compound	case	functional	remark	infrared intensity (per cell, field normal to the surface) [km/mol]
clean Si(001)-(2×1) surface	band of the wag of NH2 bonded to Si (one mode per cell) at the reacting site after the step NH3(g) → NH2* + H* (at the two atoms of one dimer (bare Si and bare Si)), computational cell 2.4 nm² in area	r2SCAN+rVV10	not checked against measurements; this method's intensities are noisy on Si and Ge, and weak ones by twofold or more; the product may have lower forms	0.1